Calculated properties

With DFT (r2SCAN), we obtain for CsN12Si6Ta2W (space group P-62m, #189) a density ρ of 5.93 g/cm3, an energy above the convex hull of competing phases of 8 meV atom⁻¹, a cohesive energy (E_coh) of 6.18 eV atom⁻¹ and a Fermi-level density of states of 0.11 per eV per atom.
Calculations on BaSrPt2O6 (space group P31m) with DFT (r2SCAN) yield a bulk modulus B_0 of 80 GPa.
Calculations on Ge2IrY2 (space group C2/m, #12) with DFT (r2SCAN) yield a formation energy per atom of -1.02 eV atom⁻¹.
With DFT (r2SCAN), we obtain for a (10-14)-oriented surface of thallium indium disulfide (TlInS2) (space group R-3m, #166) a surface formation energy of 0.27 J/m2.
Calculations on niobium pentoxide (Nb2O5) (space group I-4, #82) with hybrid DFT (HSE06) yield a magnetic moment of 0.00 μB/atom.
With r2SCAN+rVV10, we obtain for Ba2CdO3 (space group Pnma, #62) a V/N of 19.1 A^3/atom.
With DFT (r2SCAN), we obtain for a neutral missing Ga atom in CoGaSc2 (space group Fm-3m, #225) (gallium chemical potential at its upper limit) a ΔE_f of 2.52 eV.
With DFT (r2SCAN), we obtain for O12Rb2Te3Zr (space group R-3m, #166) a bulk modulus B_0 of 117 GPa.
Calculations on Mg3Pt3Ru4Ir2O24 (space group Immm) with DFT (r2SCAN) yield a V/N of 10.6 A^3/atom.
With DFT (r2SCAN), we obtain for Li2N2Ti (space group Pmma, #51) a formation energy per atom of -1.25 eV atom⁻¹.
Calculations on AlLaO6SrTi (space group P4mm, #99) with r2SCAN, harmonic yield a softest optical mode frequency at the Γ point (r2SCAN, negative for an unstable mode) of 97 cm-1, a largest vibrational wavenumber at the Brillouin-zone centre (r2SCAN, LO shift omitted) of 733 cm-1, a lowest phonon frequency at cell-doubling wave vectors from r2SCAN (negative values denote imaginary modes) of -137 cm-1, a max. imag. phonon freq. (r2SCAN, listed as negative, 0 if none) of -137 cm-1 and a maximum phonon frequency (r2SCAN) of 865 cm-1.
Calculations on N2NbTi (space group P4/nmm, #129) with DFT (r2SCAN) yield a shear modulus G of 157 GPa and a Young's modulus (Y) of 403 GPa.
With DFT (r2SCAN), we obtain for Gd2O12Pb3Zr3 (space group Im-3m, #229) a formation energy per atom of -2.79 eV atom⁻¹.
Calculations on Al2H9Na3 (space group P63/m, #176) with hybrid DFT (HSE06) yield a theoretical minimum direct band gap of 4.01 eV.
Calculations on BCsK2S5Sn (space group P-1, #2) with r2SCAN+rVV10 yield a theoretical E_gap of 2.57 eV.
Calculations on F6OPb2Ti (space group P1, #1) with hybrid DFT (HSE06) yield a theoretical E_gap of 5.40 eV.